Simulation summary

- amorphous InGaZnO4 of low density (5.53 g/cm³), O atom (bonded to 1 In, 1 Ga and 1 Zn; 3.62 Å from the defect) at interstitial H (charge -1; as a hydroxyl; nearest metals In at 2.5 Å, Ga at 2.6 Å, In at 2.8 Å, In at 2.8 Å and Zn at 2.9 Å): HSE06 on r2SCAN geometries (remark: such values missed their lab check; a learned potential made the glass; it may ionize in a larger cell; metals trap two of the electrons, and in HSE06 such forms are almost never as stable as charge +1) oxygen-17 quadrupolar coupling C_Q 4.50 MHz